{"formula": "MgO", "case": "N_O-Na_Mg associate, -1 charge state, total spin 1/2, approximate point group C_4v", "xc": "r²SCAN on HSE06 geometries", "sum of Mg atomic spin populations [electrons]": 0.04, "sum of N atomic spin populations [electrons]": 0.81, "sum of Na atomic spin populations [electrons]": 0.03, "sum of O atomic spin populations [electrons]": 0.12}
{"formula": "rutile TiO2", "sg": "P42/mnm", "case": "Mg_Ti-V_O associate, spin-1/2 center with charge +1 and roughly C1 symmetry", "xc": "DD-PBE0 on HSE06 geometries", "remark": "this charge is never the stable one", "sum of Mg atomic spin populations [electrons]": 0.00, "sum of O atomic spin populations [electrons]": 1.06, "sum of Ti atomic spin populations [electrons]": -0.06}